Relaxed structures from a DFT study of interstitial O near the interface of amorphous ZrO2 on amorphous Al2O3

They can include metastable forms and reference structures, such as a clean host or a free molecule. Learned potentials proposed many of the starting structures, and made any amorphous part.

A periodic cell (Al52O159Zr40), relaxed in HSE06:
251
Lattice="11 0 0 0 11 0 0 0 23.5601" pbc="T T T"
Al 3.293 7.108 0.093
O 0.712 4.489 0.163
Zr 0.025 6.536 0.187
Zr 1.121 9.44 0.409
Zr 4.627 2.246 0.456
O 9.626 3.085 0.542
O 7.137 7.241 0.516
O 2.311 0.129 0.604
O 3.744 5.384 0.558
Zr 8.136 1.801 0.841
Zr 8.051 8.896 1.048
Zr 4.478 9.964 1.046
O 10.103 8.27 1.07
O 1.665 7.532 1.283
O 4.379 7.739 1.434
O 8.567 10.942 1.441
O 7.421 4.972 1.603
O 0.865 1.93 1.688
O 6.312 9.785 1.736
Zr 5.338 5.762 1.92
O 4.346 1.062 2.016
O 4.999 3.652 2.029
O 10.226 5.838 2.12
Zr 0.005 3.795 2.18
O 0.772 9.786 2.403
O 6.962 1.617 2.619
O 3.334 9.843 2.699
Zr 2.087 0.571 2.776
O 1.598 4.309 3.117
Zr 10.646 8.041 3.078
O 8.494 8.929 3.11
Zr 2.975 7.908 3.25
Zr 8.284 5.333 3.402
O 3.926 6.12 3.388
O 6.653 6.683 3.387
Zr 7.423 10.762 3.393
Zr 5.174 2.371 3.621
O 9.475 3.58 3.565
O 1.258 7.064 3.919
O 3.29 1.576 4.132
O 9.024 0.691 4.244
O 6.953 3.935 4.23
O 9.395 6.946 4.393
O 0.978 0.718 4.471
O 6.095 9.601 4.474
Zr 2.668 4.974 4.629
O 4.415 3.907 4.715
Zr 7.473 7.95 4.881
Zr 8.336 2.489 5.025
O 10.918 8.951 4.968
O 3.481 8.397 5.13
O 6.439 1.505 5.197
Zr 10.401 10.816 5.537
O 1.825 3.395 5.68
O 7.528 5.994 5.722
O 8.525 9.589 5.691
Zr 2.32 1.397 5.974
Zr 5.847 4.751 5.998
Zr 10.923 7.152 6.083
O 1.624 5.928 6.175
Zr 4.785 9.459 6.152
O 4.129 0.418 6.324
O 10.023 1.934 6.272
O 10.236 5.178 6.304
O 4.179 5.906 6.472
O 7.758 3.486 6.697
O 6.504 8.337 6.654
O 1.276 10.866 6.784
O 4.894 3.277 7.207
Zr 0.766 4.139 7.242
Zr 5.747 1.428 7.446
Zr 8.525 5.254 7.525
O 1.129 8.099 7.453
O 7.784 0.824 7.639
Zr 7.813 9.724 7.577
O 9.922 10.472 7.593
Zr 2.903 6.905 7.677
O 9.434 7.29 7.664
O 1.587 2.322 7.93
O 5.826 10.373 7.929
O 6.454 5.293 7.974
O 3.787 8.74 7.964
Zr 9.565 1.623 8.247
O 10.038 3.739 8.424
Zr 0.742 9.879 8.461
O 1.585 5.465 8.554
O 4.021 1.022 8.931
Zr 5.129 4.244 9.033
O 6.184 2.436 9.223
O 0.002 0.738 9.522
O 4.113 6.071 9.457
O 8.381 9.262 9.471
Zr 4.328 10.053 9.541
O 8.613 5.584 9.554
Zr 2.273 1.782 9.788
O 3.245 3.639 9.781
O 2.204 10.434 9.795
Zr 9.482 7.441 9.906
O 0.075 8.711 10.043
O 8.959 2.192 10.111
O 5.776 8.516 10.187
O 2.314 7.402 10.345
Zr 2.178 5.329 10.493
O 0.837 3.759 10.645
Zr 9.607 4.074 10.618
O 5.844 10.966 10.696
Zr 5.6 1.905 11.093
O 5.609 4.058 11.067
O 10.625 6.082 11.1
Zr 4.471 7.303 11.114
Zr 7.301 9.625 11.175
O 3.674 9.152 11.446
Zr 10.193 0.873 11.455
O 3.701 1.598 11.479
O 8.453 7.851 11.571
Zr 1.564 8.962 11.574
O 1.284 1.468 11.741
O 8.233 0.352 11.915
O 8.242 4.482 12.141
O 10.172 2.75 12.246
O 3.271 5.896 12.227
O 6.168 6.583 12.22
Al 6.521 4.849 12.283
O 10.946 10.121 12.283
Al 0.871 3.204 12.359
Al 2.711 1.252 12.926
O 6.444 2.108 12.923
Al 10.774 6.293 12.868
O 1.137 7.467 13.019
Al 7.576 7.359 13.105
O 7.023 9.117 13.146
O 0.661 4.795 13.222
O 2.114 10.473 13.342
Al 8.105 1.358 13.494
O 2.196 2.922 13.534
O 9.107 6.333 13.686
O 9.82 0.764 13.839
Al 2.743 6.583 13.813
O 4.175 0.726 13.921
O 6.606 4.64 14.045
Al 0.308 10.673 14.047
Al 8.398 4.569 14.128
O 3.565 8.177 14.078
Al 5.617 1.569 14.419
O 8.644 2.836 14.432
Al 3.567 10.011 14.363
O 7.028 0.491 14.7
Al 1.504 4.053 14.845
O 4.379 5.902 14.759
Al 6.887 9.719 14.804
O 6.797 7.345 14.895
O 0.867 1.173 15.057
Al 10.215 2.116 15.078
Al 4.936 7.581 15.141
O 1.921 5.804 15.246
Al 5.423 4.642 15.344
O 5.193 9.523 15.293
O 10.8 9.642 15.386
O 10.813 3.817 15.494
O 5.258 2.846 15.613
O 8.222 9.202 15.839
O 2.955 10.594 15.93
O 8.413 5.212 15.965
Al 8.213 7.327 16.075
Al 2.206 1.234 16.209
O 2.365 3.13 16.158
O 9.981 7.08 16.374
O 9.634 1.239 16.501
Al 10.189 5.161 16.61
Al 9.304 10.441 16.574
Al 0.04 8.469 16.676
O 4.364 7.699 16.832
Al 2.117 6.193 16.985
O 5.074 0.624 17.084
O 5.852 4.985 17.076
Al 4.245 9.908 17.061
O 1.589 7.876 17.349
Al 5.505 2.371 17.391
O 7.235 2.879 17.521
Al 7.623 4.697 17.531
O 0.64 5.451 17.562
O 7.399 7.151 17.676
O 8.034 0.017 17.827
Al 8.519 1.7 17.761
O 10.36 9.711 17.815
O 2.517 1.478 17.909
Al 2.532 3.333 17.938
O 3.163 5.213 18.005
Al 5.689 7.666 18.002
O 9.524 4.348 18.112
O 5.606 9.385 18.15
O 2.985 9.976 18.401
O 5.582 0.842 18.457
O 4.356 3.208 18.535
Al 4.855 5.015 18.612
Al 2.101 8.592 18.903
Al 6.84 10.358 18.93
O 1.168 3.502 19.134
Al 0.133 4.995 19.249
O 9.104 2.068 19.349
O 7.591 5.135 19.283
O 5.286 6.615 19.331
Al 2.733 0.451 19.422
Al 10.7 10.363 19.432
Al 8.003 6.985 19.475
O 0.894 0.592 19.733
O 9.719 6.845 19.692
O 7.619 8.884 19.684
Al 8.774 3.846 19.796
O 0.651 8.948 19.849
O 1.113 6.206 20.175
O 3.011 7.892 20.21
O 2.776 1.965 20.437
Al 1.027 2.256 20.392
O 5.294 4.45 20.424
O 6.775 0.355 20.491
Al 3.959 3.214 20.587
Al 10.996 7.518 20.629
O 9.487 10.803 20.6
O 10.237 4.222 20.747
Al 8.293 1.287 20.773
O 3.748 10.597 20.771
Al 2.674 6.284 21.036
O 7.817 3.042 21.081
Al 5.711 6.086 21.16
O 7.234 6.999 21.172
O 2.945 4.497 21.363
Al 7.219 8.746 21.392
Al 3.942 8.852 21.411
Al 5.253 0.266 21.491
O 5.041 2.239 21.621
O 5.623 9.338 21.779
Al 6.36 3.451 21.867
O 4.304 6.922 21.946
O 0.456 2.389 22.098
O 0.057 8.031 22.331
Al 9.538 10.628 22.344
O 8.544 1.054 22.54
Al 10.338 3.829 22.563
O 6.384 5.069 22.572
O 8.383 9.318 22.601
O 1.936 6.324 22.686
O 9.406 5.478 22.962
Al 2.475 4.524 23.135
O 3.097 8.904 23.073
O 0.07 10.93 23.104
O 5.057 0.36 23.256
Al 1.26 1.514 23.516
O 6.573 2.686 23.526
O 2.753 2.755 23.463
Al 7.735 5.686 23.531

A periodic cell (Al52O159Zr40), relaxed in HSE06:
251
Lattice="11 0 0 0 11 0 0 0 23.5601" pbc="T T T"
Al 3.237 7.096 0.147
O 0.687 4.492 0.161
Zr 10.998 6.534 0.179
Zr 4.617 2.247 0.434
Zr 1.08 9.442 0.401
O 9.589 3.082 0.55
O 7.084 7.237 0.532
O 2.278 0.122 0.589
O 3.712 5.382 0.574
Zr 8.111 1.785 0.83
O 10.06 8.26 1.062
Zr 8.013 8.896 1.056
Zr 4.444 9.979 1.054
O 1.619 7.521 1.295
O 8.549 10.925 1.422
O 4.349 7.733 1.467
O 7.401 4.975 1.619
O 0.845 1.933 1.679
O 6.277 9.792 1.737
Zr 5.324 5.769 1.926
O 4.327 1.047 1.983
O 4.981 3.641 2.02
O 10.206 5.836 2.116
Zr 10.988 3.797 2.179
O 0.73 9.789 2.39
O 6.938 1.601 2.592
O 3.295 9.843 2.705
Zr 2.058 0.574 2.767
O 1.581 4.307 3.118
Zr 10.627 8.037 3.067
O 8.466 8.926 3.11
Zr 2.962 7.905 3.275
Zr 8.268 5.325 3.418
O 3.91 6.11 3.399
O 6.629 6.678 3.399
Zr 7.408 10.765 3.419
Zr 5.167 2.361 3.605
O 9.468 3.584 3.576
O 1.234 7.072 3.931
O 3.282 1.567 4.112
O 9.034 0.696 4.213
O 6.939 3.915 4.229
O 9.38 6.944 4.388
O 0.969 0.714 4.468
O 6.073 9.577 4.469
Zr 2.667 4.952 4.63
O 4.411 3.886 4.716
Zr 7.463 7.944 4.88
Zr 8.337 2.479 5.024
O 10.891 8.948 4.963
O 3.467 8.385 5.146
O 6.463 1.455 5.156
Zr 10.391 10.814 5.531
O 1.818 3.376 5.673
O 7.529 5.974 5.709
O 8.493 9.621 5.672
Zr 2.323 1.383 5.967
Zr 5.841 4.743 5.998
Zr 10.928 7.142 6.067
O 1.627 5.913 6.168
Zr 4.786 9.45 6.154
O 4.138 0.41 6.303
O 10.012 1.914 6.273
O 10.235 5.17 6.301
O 4.177 5.893 6.472
O 7.754 3.472 6.695
O 6.507 8.32 6.654
O 1.277 10.854 6.774
O 4.905 3.26 7.204
Zr 0.764 4.126 7.238
O 1.125 8.089 7.442
Zr 5.747 1.412 7.455
Zr 8.527 5.245 7.523
Zr 7.815 9.709 7.578
O 9.922 10.456 7.588
O 7.781 0.81 7.656
Zr 2.898 6.9 7.679
O 9.424 7.289 7.651
O 1.588 2.309 7.92
O 5.826 10.356 7.92
O 6.458 5.283 7.972
O 3.787 8.732 7.963
Zr 9.565 1.608 8.255
O 10.04 3.723 8.419
O 1.578 5.455 8.545
Zr 0.748 9.871 8.456
O 4.019 1.003 8.897
Zr 5.136 4.227 9.036
O 6.186 2.418 9.228
O 4.125 6.059 9.444
O 0.006 0.723 9.52
O 8.386 9.249 9.473
Zr 4.333 10.044 9.539
O 8.63 5.576 9.55
Zr 2.287 1.781 9.777
O 3.248 3.643 9.757
O 2.212 10.426 9.792
Zr 9.487 7.436 9.903
O 0.078 8.706 10.041
O 8.971 2.183 10.121
O 5.79 8.513 10.173
O 2.318 7.402 10.291
Zr 2.177 5.332 10.481
O 0.857 3.741 10.643
Zr 9.629 4.062 10.619
O 5.857 10.959 10.683
Zr 5.638 1.893 11.109
O 5.623 4.046 11.069
O 10.649 6.07 11.091
Zr 4.496 7.286 11.089
Zr 7.31 9.617 11.182
O 3.725 1.615 11.445
O 3.681 9.128 11.44
Zr 10.218 0.862 11.463
O 8.473 7.851 11.582
Zr 1.58 8.948 11.563
O 1.318 1.45 11.734
O 8.257 0.331 11.918
O 8.269 4.47 12.133
O 3.275 5.922 12.196
O 6.193 6.568 12.197
O 10.207 2.741 12.251
Al 6.549 4.836 12.279
O 10.989 10.123 12.29
Al 0.91 3.184 12.361
Al 2.759 1.229 12.906
O 6.501 2.109 12.923
Al 10.796 6.286 12.859
O 1.153 7.467 12.997
Al 7.581 7.35 13.108
O 7.005 9.103 13.147
O 0.711 4.796 13.209
O 2.138 10.49 13.414
Al 8.137 1.339 13.504
O 2.231 2.9 13.542
O 9.133 6.319 13.681
O 4.279 0.657 13.798
O 9.845 0.758 13.841
Al 2.773 6.598 13.799
O 6.641 4.628 14.042
Al 8.428 4.565 14.137
O 3.566 8.197 14.124
Al 0.343 10.685 14.063
Al 5.653 1.536 14.395
O 8.666 2.83 14.438
Al 3.62 10.031 14.428
O 4.411 5.874 14.649
O 7.051 0.462 14.699
Al 1.529 4.108 14.831
Al 6.874 9.688 14.82
O 6.802 7.334 14.892
O 0.861 1.211 15.078
Al 10.231 2.131 15.085
O 1.969 5.849 15.242
Al 4.924 7.55 15.169
Al 5.42 4.621 15.303
O 5.202 9.487 15.393
O 10.83 9.653 15.404
O 10.834 3.847 15.485
O 5.247 2.814 15.564
O 8.235 9.189 15.831
O 3.116 10.852 15.94
O 8.437 5.213 15.97
O 2.406 3.225 16.146
Al 8.208 7.325 16.084
Al 2.208 1.378 16.186
O 9.98 7.094 16.385
O 9.632 1.231 16.493
Al 9.323 10.43 16.549
Al 10.246 5.207 16.606
Al 0.061 8.467 16.695
O 4.309 7.346 16.828
Al 2.283 6.276 16.985
O 5.844 4.88 17.063
Al 4.311 10.36 17.226
Al 5.516 2.428 17.343
O 1.619 7.924 17.367
O 5.343 0.745 17.496
O 7.261 2.872 17.546
Al 7.634 4.689 17.511
O 0.728 5.514 17.524
O 7.34 7.148 17.658
Al 8.517 1.672 17.753
O 10.34 9.696 17.821
O 8.029 10.996 17.814
O 2.475 1.587 17.89
Al 2.52 3.42 17.944
Al 5.595 7.628 17.98
O 9.585 4.418 18.127
O 3.186 5.186 18.075
O 5.512 9.351 18.155
O 2.887 10.09 18.361
O 4.39 3.166 18.591
Al 4.889 4.98 18.642
Al 2.115 8.665 18.918
Al 6.835 10.291 18.863
O 1.151 3.559 19.115
Al 0.138 5.044 19.194
O 9.135 2.088 19.323
O 7.592 5.124 19.259
O 5.31 6.589 19.348
Al 2.585 0.578 19.371
Al 10.672 10.382 19.421
Al 7.959 6.982 19.453
O 0.768 0.704 19.654
O 9.679 6.89 19.69
O 7.594 8.874 19.663
Al 8.798 3.86 19.781
O 0.655 8.991 19.871
O 4.225 0.076 20.173
O 1.062 6.224 20.193
O 3.027 7.835 20.157
O 6.788 0.447 20.301
Al 0.907 2.349 20.391
O 2.651 2.017 20.494
O 5.296 4.439 20.456
Al 3.927 3.192 20.588
Al 10.966 7.554 20.62
O 9.459 10.793 20.602
Al 8.313 1.302 20.726
O 10.261 4.199 20.746
Al 2.632 6.263 21.016
O 3.186 10.389 20.952
O 7.832 3.057 21.071
Al 5.691 6.079 21.172
O 7.206 7 21.169
O 2.942 4.508 21.367
Al 7.171 8.738 21.362
Al 5.403 0.356 21.47
Al 3.906 8.73 21.459
O 5.044 2.26 21.637
O 5.559 9.408 21.625
Al 6.365 3.475 21.853
O 4.297 6.934 21.965
O 0.39 2.383 22.124
O 0.031 8.044 22.332
Al 9.48 10.616 22.346
O 8.452 1.027 22.509
Al 10.303 3.83 22.574
O 6.369 5.078 22.588
O 8.304 9.315 22.592
O 1.917 6.328 22.683
O 9.375 5.477 22.96
Al 2.454 4.523 23.135
O 3.079 8.87 23.117
O 0.013 10.922 23.11
O 5.052 0.344 23.212
Al 1.236 1.514 23.504
O 6.563 2.696 23.519
O 2.735 2.755 23.456
Al 7.713 5.69 23.551

A periodic cell (Al52O159Zr40, charge -1, net moment 1 μB), relaxed in HSE06:
251
Lattice="11 0 0 0 11 0 0 0 23.5601" pbc="T T T"
Al 3.289 7.115 0.084
O 0.729 4.506 0.155
Zr 0.032 6.553 0.167
Zr 4.656 2.282 0.448
Zr 1.128 9.448 0.407
O 9.651 3.1 0.541
O 3.748 5.393 0.546
O 7.138 7.261 0.538
O 2.322 0.134 0.606
Zr 8.161 1.801 0.823
Zr 4.489 9.977 1.035
O 10.108 8.284 1.061
Zr 8.05 8.936 1.056
O 1.677 7.527 1.271
O 4.383 7.745 1.425
O 8.591 10.948 1.433
O 7.435 4.99 1.596
O 0.894 1.947 1.69
O 6.313 9.818 1.751
Zr 5.345 5.787 1.907
O 4.326 1.094 2.009
O 5.018 3.676 2.03
O 10.242 5.854 2.112
Zr 0.026 3.817 2.173
O 0.79 9.778 2.411
O 6.946 1.613 2.542
O 3.351 9.848 2.694
Zr 2.116 0.585 2.774
O 1.606 4.316 3.145
Zr 10.628 8.053 3.072
O 8.493 8.937 3.114
Zr 2.964 7.915 3.243
Zr 8.282 5.33 3.392
O 3.92 6.123 3.38
O 6.649 6.679 3.394
Zr 7.417 10.798 3.445
Zr 5.202 2.365 3.601
O 9.492 3.595 3.557
O 1.237 7.096 3.926
O 3.314 1.573 4.143
O 9.09 0.723 4.171
O 6.964 3.921 4.229
O 9.38 6.938 4.389
O 1.007 0.717 4.479
O 6.072 9.555 4.459
Zr 2.707 4.962 4.65
O 4.441 3.886 4.734
Zr 7.467 7.954 4.87
O 6.539 1.392 5.042
Zr 8.358 2.487 5.004
O 10.874 8.953 4.981
O 3.47 8.397 5.125
Zr 10.402 10.834 5.519
O 8.466 9.683 5.649
O 1.857 3.379 5.7
O 7.507 5.992 5.741
Zr 2.347 1.379 5.985
Zr 5.854 4.728 6.033
Zr 10.932 7.144 6.066
Zr 4.79 9.442 6.147
O 1.632 5.918 6.165
O 4.168 0.403 6.306
O 10.006 1.913 6.275
O 10.236 5.173 6.302
O 4.178 5.888 6.473
O 7.756 3.477 6.681
O 6.52 8.332 6.654
O 1.283 10.855 6.788
O 4.917 3.232 7.244
Zr 0.76 4.124 7.238
O 1.123 8.086 7.448
Zr 8.521 5.249 7.52
Zr 5.707 1.381 7.582
O 9.414 7.303 7.641
Zr 7.813 9.724 7.573
O 9.912 10.464 7.575
O 7.759 0.824 7.696
Zr 2.897 6.891 7.691
O 1.545 2.303 7.94
O 6.449 5.239 8.013
O 3.781 8.717 7.963
O 5.819 10.327 7.958
Zr 9.563 1.613 8.264
O 10.025 3.729 8.417
O 1.572 5.447 8.543
Zr 0.721 9.87 8.459
O 3.954 0.964 8.87
Zr 5.134 4.182 9.1
O 6.127 2.364 9.338
O 10.966 0.711 9.54
O 8.612 5.586 9.542
O 4.12 6.031 9.468
O 8.367 9.269 9.478
Zr 4.296 10.027 9.561
Zr 2.247 1.768 9.796
O 3.228 3.62 9.767
O 2.172 10.414 9.809
Zr 9.459 7.443 9.902
O 0.061 8.687 10.03
O 8.955 2.195 10.121
O 5.764 8.504 10.193
O 2.313 7.392 10.296
Zr 2.168 5.321 10.482
O 0.837 3.742 10.635
Zr 9.604 4.078 10.622
O 5.79 10.949 10.712
O 5.587 4.005 11.149
O 10.614 6.068 11.088
Zr 4.463 7.283 11.111
Zr 7.273 9.629 11.182
Zr 5.625 1.865 11.299
O 3.65 9.124 11.448
Zr 10.138 0.893 11.493
O 3.692 1.576 11.465
O 8.444 7.846 11.57
Zr 1.533 8.957 11.568
O 1.269 1.459 11.742
O 8.148 0.402 11.926
O 8.234 4.463 12.123
O 3.254 5.881 12.196
O 6.166 6.571 12.203
O 10.179 2.777 12.258
Al 6.523 4.844 12.317
O 10.9 10.118 12.262
Al 0.882 3.2 12.358
Al 2.705 1.232 12.927
Al 10.772 6.282 12.856
O 1.12 7.461 12.987
O 6.361 2.053 13.131
Al 7.569 7.344 13.104
O 7.01 9.098 13.136
O 0.692 4.805 13.207
O 2.067 10.439 13.314
O 2.201 2.913 13.53
Al 8.025 1.332 13.579
O 9.116 6.316 13.678
O 9.799 0.769 13.818
Al 2.744 6.546 13.792
O 4.138 0.66 13.909
Al 0.283 10.669 14.036
O 6.661 4.701 14.067
O 3.519 8.144 14.068
Al 8.427 4.565 14.158
Al 3.504 9.966 14.357
O 8.639 2.83 14.453
O 4.398 5.875 14.663
O 7.06 0.381 14.761
Al 5.521 1.396 14.769
Al 1.515 4.058 14.846
Al 6.865 9.617 14.832
O 6.798 7.373 14.901
O 0.853 1.181 15.038
Al 10.212 2.119 15.072
Al 4.889 7.544 15.148
O 1.954 5.802 15.242
Al 5.449 4.663 15.346
O 5.138 9.443 15.293
O 10.786 9.639 15.37
O 10.812 3.835 15.478
O 5.266 2.949 15.65
O 8.234 9.17 15.862
O 2.852 10.559 15.906
O 8.449 5.221 15.995
Al 8.225 7.32 16.102
Al 2.209 1.244 16.186
O 2.352 3.126 16.151
O 10.004 7.087 16.384
O 5.066 0.762 16.523
O 9.627 1.238 16.497
Al 10.243 5.192 16.623
Al 9.277 10.44 16.578
Al 0.058 8.485 16.673
O 4.319 7.432 16.829
Al 2.245 6.249 16.973
Al 4.294 10.203 16.992
O 5.891 5.045 17.075
O 1.617 7.914 17.337
Al 5.49 2.252 17.42
O 7.234 2.877 17.549
Al 7.618 4.689 17.527
O 0.727 5.478 17.536
O 7.388 7.19 17.68
O 8.022 0.024 17.843
Al 8.518 1.7 17.765
O 10.371 9.733 17.806
O 2.589 1.485 17.886
Al 2.583 3.347 17.919
O 3.19 5.191 18.03
Al 5.65 7.677 17.96
O 5.597 9.42 17.979
O 9.617 4.38 18.144
O 3.065 10.032 18.381
O 4.392 3.214 18.559
Al 4.898 5.03 18.597
O 5.583 0.874 18.685
Al 2.166 8.649 18.863
Al 6.772 10.39 18.906
O 1.219 3.487 19.12
Al 0.208 4.968 19.205
O 9.134 2.08 19.344
O 7.637 5.154 19.269
O 5.316 6.641 19.338
Al 2.781 0.478 19.419
Al 10.736 10.382 19.415
Al 7.964 7.029 19.468
O 0.928 0.616 19.709
O 9.671 7.01 19.719
O 7.486 8.909 19.677
Al 8.823 3.871 19.79
O 0.717 8.986 19.829
O 1.101 6.225 20.158
O 3.038 7.908 20.182
O 2.809 1.972 20.449
Al 1.063 2.263 20.393
O 5.339 4.47 20.426
O 6.809 0.348 20.55
Al 3.997 3.229 20.548
Al 0.013 7.569 20.604
O 9.516 10.797 20.587
O 10.285 4.241 20.744
Al 8.325 1.3 20.767
O 3.761 10.601 20.787
Al 2.675 6.299 21.004
O 7.858 3.066 21.079
Al 5.715 6.11 21.161
O 7.236 7.022 21.194
O 2.968 4.514 21.333
Al 7.2 8.774 21.402
Al 3.945 8.859 21.418
Al 5.259 0.292 21.505
O 5.064 2.261 21.614
Al 6.386 3.477 21.849
O 5.612 9.353 21.847
O 4.301 6.941 21.942
O 0.482 2.398 22.096
O 0.088 8.067 22.323
Al 9.561 10.623 22.33
O 8.592 1.067 22.527
Al 10.357 3.84 22.556
O 6.384 5.089 22.582
O 8.386 9.333 22.599
O 1.94 6.332 22.66
O 9.414 5.494 22.957
Al 2.489 4.535 23.107
O 3.09 8.912 23.072
O 0.088 10.94 23.1
O 5.065 0.395 23.267
Al 1.283 1.526 23.515
O 6.603 2.703 23.506
O 2.774 2.771 23.452
Al 7.741 5.719 23.521
